Calculated properties

Q: What does r2SCAN meta-GGA give for Y$_2$ScCu$_6$ (P6/mmm)?
A: The distance between nearest copper atoms is 2.39 Å, the distance between the nearest scandium and copper atoms is 2.94 Å and the distance between the nearest yttrium and copper atoms is 2.97 Å.

Q: What does r2SCAN+rVV10 give for ordered BaTe$_{0.25}$Se$_{0.75}$ (I4/mmm)?
A: The VB1–VB2 splitting is 0.00 eV.